| Crystal | Space group | Case | Theory | Remark | σp(T = 300 K) for direct multiphonon capture of a hole at a defect of charge 0 [cm²] |
|---|---|---|---|---|---|
| monoclinic HfO2 | P21/c | Mn on Hf's site, net spin 4 μB at charge +1 and 3 μB at charge 0 | r2SCAN + one-dimensional multiphonon theory with HSE06 coupling | the spin is unsure; one charge would lose its carrier to a band; the host also self-traps holes; from an extrapolated curve; other routes probably dominate; such values missed their lab check badly, and real capture can be far faster | 1.4e-20 |